Simulation summary

With DFT-r2SCAN, we obtain for Ca2H2O2ClBr (P3m1) a V/N of 16.6 Å³/atom.

With DFT-HSE06, we obtain for PdNiSb (F-43m) a calculated bandgap of 0.00 eV.

With AM05, we obtain for TiNH (F-43m) (on the lattice of ZrNH) a calculated direct band gap of 0.452 eV.

Calculations on Ni3Al2Bi (No. 187) with DFT-HSE06 yield a single-crystal elastic constant C33 of 266.5 GPa, a single-crystal elastic constant C44 of 40.61 GPa, a ν_H of 0.321, a speed of sound (longitudinal, polycrystalline) of 5.035 km/s, a shear sound speed (polycrystalline) of 2.584 km/s and a Debye temperature from elastic constants of 345.7 K.

Calculations on Sr2AsCl (No. 166) with DFT-PBEsol yield a V/N of 30.1 Å³/atom.

With DFT-HSE06, we obtain for Zn6S5Te (No. 8) (+2% uniaxial strain along [010]) a lowest optical-branch frequency at the BZ center (negative for an imaginary mode) of 50.88 cm^-1.

Calculations on Pd5Sn (R32) with DFT-HSE06 yield an E_form of -0.48 eV per atom.

Calculations on Li2CaMgBr4Cl2 (No. 1) with MGGAC yield a calculated bandgap of 6.17 eV.

Calculations on W2RhNi (No. 25) with DFT-PBEsol yield a V/N of 13.8 Å³/atom.

With AM05, we obtain for SnCuGe (F-43m) (remark: doubtful) a DOS within ~0.2 eV of E_F of 0.496 states/eV per atom and a mean Fermi velocity ⟨v_F⟩ of 9.997 10⁵ m/s.

With BEEF-vdW, we obtain for HfZrZn (No. 194) (remark: without LO-TO splitting) an ω_max(Γ) of 180 cm^-1.

Calculations on Cu2ZnZrSe4 (No. 121) (+4.5% shear strain between [001] and [100]) with DFT-r2SCAN yield an average distance from each atom to its closest neighbor of 2.440 Å, a shortest center-to-vertex distance in the Zr coordination polyhedron of 2.554 Å and a longest center-to-vertex distance in the Zr coordination polyhedron of 2.569 Å.

With DFT-PBEsol, we obtain for Ra2SO (Imm2) a compression modulus of 43 GPa.

Calculations on W3Mo5 (Im-3m) (on the lattice of Nb3Mo5) with DFT (LDA) yield a DOS within ~0.2 eV of E_F of 0.576 states/eV per atom.

Calculations on NaPVO4 (No. 82) (on the lattice of NaBVO4) with OFR2 yield a DOS within ~0.2 eV of E_F of 0.572 states/eV per atom, a spin polarization P close to the Fermi level of 100 % and a largest on-site spin moment of 2.536 μB.

Calculations on AuCdI3 (No. 12) with rVV10 yield a compression modulus of 23 GPa.

Calculations on ZrInSeS (No. 160) with MACE-MPA-0 (machine-learned potential) (remark: without LO-TO splitting) yield an ω_max(Γ) of 268 cm^-1.

Calculations on SrAl2Y (No. 225) with DFT-r2SCAN yield a DOS within ~0.2 eV of E_F of 0.533 states/eV per atom, a mean Fermi velocity ⟨v_F⟩ of 5.658 10⁵ m/s, an orientationally averaged unscreened plasma frequency of 4.498 eV and a direction-averaged resistivity scaling figure of merit (ρ_0λ) of 16.30 10⁻¹⁶ Ω m².

Calculations on Al4Se3S2 (No. 12) with MACE-MPA-0 (machine-learned potential) yield a lowest optical-branch frequency at the BZ center (negative for an imaginary mode) of 98.24 cm^-1.

Calculations on HfPt5 (Cmmm) with DFT-PBEsol yield a lowest optical-branch frequency at the BZ center (negative for an imaginary mode) of 96.17 cm^-1.

Calculations on CuSn4 (No. 68) (+1% uniaxial strain along [010]) with HISS yield a DOS within ~0.2 eV of E_F of 0.362 states/eV per atom, a strain-induced change in total energy of 0.692 meV/atom and a uniaxial stress (tension positive) of 1.067 GPa.

Calculations on CuCd2GaTe4 (No. 121) with DFT-PBEsol yield a V/N of 30.3 Å³/atom.

Calculations on Sc4InGeC2 (No. 187) with HSE12s yield a DOS within ~0.2 eV of E_F of 0.208 states/eV per atom.

Calculations on TaW2N3 (No. 155) with DFT-PBEsol yield a compression modulus of 391 GPa.